Computed values

## Ta₂Ce₂C₃ (31-1) surface (C2/m)
r2SCAN meta-GGA results
surface energy: 1.48 J/m²